At the AM05 level, Tl substituting for Ga in La2Au4GaGe3 (space group P-4m2) (1 in 4) shows a density of states within about 0.4 eV of the Fermi energy of 0.377 states/eV per atom.

At the hybrid DFT (HSE06) level, the (110) face of Nb₅Mn₄Ru (space group P4/mmm, tetragonal) (4.3 Å film) (remark: doubtful: it includes the strain energy of another functional's geometry) shows a surface energy γ of 1.89 J m⁻².

According to WC, Na replacing In (Na_In) (site 1 of 2) in super-Cmcm InSb (1 in 12) (remark: doubtful: it includes the strain energy of another functional's geometry) has an energy of substitution of -0.22 eV.

According to PBEsol+DMFT, Mn₂IrCo₂CuAl₂ (space group P4̄m2, tetragonal) has a largest paramagnetic-state d-shell local moment at long times of 3.486 μB and an instantaneous d-shell moment (maximum over sites) of 3.655 μB.

According to vdW-DF-C09, Zr2AgIn (space group P4/mmm) (remark: doubtful: it includes the strain energy of another functional's geometry) has a formation enthalpy of -0.23 eV/atom.

According to DFT (r2SCAN), Al replacing As (Al_As) (next to 3 Pd and 6 Zr) in ZrPdAs (space group P31m, trigonal) (1 in 9) (remark: doubtful: the average over energy may be far from the value at the Fermi level itself, and can even change the other way) has a density of states within about 0.4 eV of the Fermi energy of 0.557 states/eV per atom.

At the HSE06+D3 level, a two-dimensional structure of Al₂Si₂P₃Br₃ (space group P31m, trigonal) (2 layers) shows a computed band gap of 3.04 eV.

At the r2SCAN+SOC level, a neutral Sn vacancy in WSn3S4Se4 (space group R3m) (48-atom cell) shows a density of states within about 0.4 eV of the Fermi energy of 0.304 states/eV per atom.